Calculated properties

formula, system, functional, average Born effective charge of Hf [e], average Born effective charge of O [e], average Born effective charge of Se [e]
"polar o-phase HfO₂ (Pca21, No. 29) with Se at an anion-site fraction of 1.56%", "σ = 0, Hf₃₂O₆₃Se supercell", r2SCAN+rVV10, 5.21, -2.62, -1.60